First-principles data

Formula & Symmetry & Case & Method & Remark & Result \\
\hline
surface reaction TaBr5* → TaBr4* + Br* on aluminum-terminated Al3Ta(110) precovered with 5.0 C2H5/nm² & - & 1.4 nm² of surface per periodic cell & optB88-vdW//rev-vdW-DF2 & the same calculation in rev-vdW-DF2 missed its lab check on clean surfaces' barriers; the layer rearranges into a higher form than its reference, and a lower one may exist & activation barrier from the adsorbed reactant 0.68 eV; energy of the transition state relative to the gas-phase reactant -0.04 eV \\
C & Fd-3m & Al on C's site next to a vacancy of C, net spin 2 μB at charge -1 and 1 μB at charge -2 & HISS & such values missed their lab check & relaxation energy (charge -1, from the geometry of charge -2) 0.15 eV; Huang Rhys factor (charge -1, from the geometry of charge -2) 2.5; effective phonon energy (charge -1, along the -1/-2 configuration coordinate) 59 meV; relaxation energy (charge -2, from the geometry of charge -1) 0.26 eV; Huang Rhys factor (charge -2, from the geometry of charge -1) 3.4; effective phonon energy (charge -2, along the -1/-2 configuration coordinate) 75 meV \\
reaction SiF4* → SiF3* + F* on Si-terminated MnP-type RhSi(011) (axes b < a < c) precovered with 15.2 Si per nm² & - & 1.58 nm² of surface per periodic cell & r²SCAN+rVV10//rev-vdW-DF2 & the same calculation in rev-vdW-DF2 missed its lab check on clean surfaces' barriers & activation barrier from the adsorbed reactant 0.85 eV; reverse activation barrier from the separately adsorbed products 1.60 eV; energy of the transition state relative to the gas-phase reactant 0.56 eV \\
gaseous SbMe2(NCO) & - & name: (isocyanato)dimethylantimony & binary-encounter-Bethe (BEB) theory on Hartree-Fock orbitals with an ωB97M-V threshold & this method missed its lab check & peak total electron-impact ionization cross section 13.8 Å² \\
La-doped HfO2/SiO2 bilayer on the Si(001) substrate & - & Si atom (bonded to 1 O at 1.64 Å, 1 Cl at 2.04 Å and 2 Si at 2.36 to 2.37 Å; bonded to the added Cl; 0.5 Å into the Si from the Si/SiO2 interface at the channel's lower face) at a Si dangling bond (backed by two Si and one O) with added Cl (charge 0; 0.4 Å into the amorphous SiO2 from the Si/SiO2 interface at the channel's lower face) in a stack & PBEsol ΔSCF on HSE06 geometries & atoms' shifts narrowly missed their lab check; one small model of the interface; the frozen core made Si's shifts 12% too large in test molecules & core-level Si 2p binding-energy shift (relative to the same atom without the defect) 0.58 eV; initial-state part of the Si 2p shift (relative to the same atom without the defect) 0.61 eV; final-state (screening) part of the Si 2p shift (relative to the same atom without the defect) -0.03 eV \\
interstitial O in a stack of amorphous Al2O3 sandwiched between TiN(001) electrodes & - & within the electrode, d = 2.1 Å from interface 1, 8.6×10¹³ cm^-2 & r2SCAN & one site in one model; the defect moves or rebonds away from this site; includes a wider rearrangement of the stack; only its sign was checked against measurements & shift of the electron barrier (positive if the effective work function rises) -0.08 eV \\
single Zn atom adsorbed on clean MgO(100) & - & - & PBEsol & the same calculation in r2SCAN+rVV10 missed its lab check on barriers & hopping diffusion barrier in the easiest direction 0.035 eV \\
monoclinic O2Zr & P21/c, No. 14 & Cl substituting for O next to La substituting for Zr, charge +2, on the O site with 3 Zr at 2.05 to 2.16 Å, atom: Zr with 6 O at 2.01 to 2.22 Å and 1 Cl at 2.51 Å, 2.4 Å from the defect & HSE06 ΔSCF on r²SCAN geometries & such values missed their lab check, which had only other elements & core-level Zr 3d binding-energy shift (relative to the perfect crystal) 0.61 eV \\
pristine cobalt (0001) substrate & - & surface Co atom (bonded to H and 9 Co, and to O of the adsorbate; 0.1 Å above the adsorbate-free surface's top heavy atom) beside the adsorbed product of the step OMe* → H2C=O* + H* (earlier: OMe is adsorbed alone), θ = 1.19 nm⁻² & PBEsol ΔSCF on r²SCAN+rVV10 geometries & its calibration, in a metal, may not carry over; the product may have lower forms; about the mean of a spin-split line & core-level Co 2p3/2 binding energy (from the Fermi level, calibrated to one measured line) 778.18 eV \\
sublimation 1/2 Mg2(C10H18N2P)4(s) → MgC20H36N4P2(g) (C10H18N2P has SMILES CC(C)(C)c1n[n-]c(C(C)(C)C)p1) & - & molecular solid, space group P21/c, 2 f.u. per primitive cell, ordered approximation to the disordered crystal & r²SCAN-D4//rev-vdW-DF2 & the same calculation in rev-vdW-DF2 missed its lab check on differences between like compounds & static sublimation energy (no vibrations) 208.5 kJ/mol; sublimation enthalpy at 298 K (estimated as the static energy minus 2RT) 203.6 kJ/mol \\
pristine (110) surface of rutile SnO2 & - & ordered monolayer of the amine C8H19N (R-NH2 → RNH2*, R = octyl), areal density 4.66 nm⁻², 2-molecule supercell & BEEF-vdW on rev-vdW-DF2 geometries & not checked against measurements; sensitive to the slab's thickness; not every molecule is bonded to the surface & reaction energy per molecule (from the uncoated surface and the gas, negative if favourable) -1.55 eV \\
a single In adatom at a B step (with a triangular microfacet) of Rh(111) & - & - & transition-state theory on r²SCAN+rVV10 with PBEsol's prefactor & this method missed its lab check on barriers; the slab's magnetism may be an artefact & rate per path of hopping on the terrace (25 °C) 4.5e+10 s⁻¹ \\